Task: estimate the DD-RSH-CAM result for Rh_Mo in 2H-MoS₂.
Answer: distance from the Rh atom to its nearest neighbour, S (charge +1) 2.32 Å, displacement of the Rh atom from the lattice site (charge +1) 0.27 Å, distance from the Rh atom to its nearest neighbour, S (charge 0) 2.26 Å, displacement of the Rh atom from the lattice site (charge 0) 0.48 Å, distance from the Rh atom to its nearest neighbour, S (charge -1) 2.27 Å and displacement of the Rh atom from the lattice site (charge -1) 0.55 Å